Calculated properties

Calculations on C<sub>7</sub>H<sub>10</sub>ClN (space group Pca2<sub>1</sub>, #29) with hybrid DFT (HSE06) yield a theoretical bandgap energy of 5.16 eV.